Computed values

## cubic MoRu₂Al (Fm3̄m), In atom occupying an Al lattice site (InAl), 1 out of 8
MACE-MPA-0 (machine-learned potential) results
substitution energy: 1.78 eV

## monoclinic ScAlSi₂O₇ (C2)
DFT (PBEsol) results
computed E_gap: 4.68 eV

## monoclinic CoNiSi₄ (C2/m), (001) slab, film 19.2 angstroms in thickness
DFT-LDA results
surface energy γ: 2.12 J/m^2

## RbAlHf2S5O (Amm2)
DFT (PBE) results
hole conductivity effective mass (directional harmonic mean): 0.883 m_e

## orthorhombic In₅GaN₆ (Pmm2), neutral N self-interstitial (Nᵢ), 24-atom simulation cell
DFT (PBE) results
remark: doubtful: the moment doesn't fit the electron count, so bands are partly filled on this k-mesh
computed energy of the lowest unoccupied state relative to the highest occupied state: 0.000 eV

## hexagonal NaSrP (P6̄2m)
DFT (PBE) results
volume per atom: 25.7 A^3/atom

## trigonal ZrTa₂C₃ (P3̄m1), (101̄0) slab, film 5.6 angstroms in thickness
WC results
N(E) within ~0.2 eV of E_F: 0.551 states/eV per atom

## tetragonal WGeSi (I4mm), (100) slab, film 8.1 angstroms in thickness
optB86b-vdW results
electron work function: 5.03 eV

## cubic V₆FeNi (Pm3̄), Ga atom occupying a Fe lattice site (Ga_Fe), 1 out of 4
DFT (PBE) results
length of lattice vector a: 4.676 angstrom
average distance from the dopant site to its 12 nearest neighbors: 2.661 angstrom
volumetric strain based on volume per atom: 1.190 %

## monoclinic ordered Ge₀.₅Si₂.₅N₄ (Pm), neutral Ge on the Si site (GeSi) (site 2 of 5), 28-atom simulation cell
DFT-LDA results
average outward relaxation of the first-neighbor shell around the defect: 0.074 angstrom
largest atomic shift in the host crystal: 0.085 angstrom

## rhombohedral bismuth telluride, atomically thin sheet, number of layers: 1
HSE06@PBE results
computed lowest direct bandgap: 1.672 eV
lab value: bulk Bi2Te3 (R-3m): smallest direct gap = 0.18 eV

## cubic Cs₂MgZnF₆ (Fm3̄m)
PET-MAD-S 1.6 (machine-learned potential) results
K_0: 74 GPa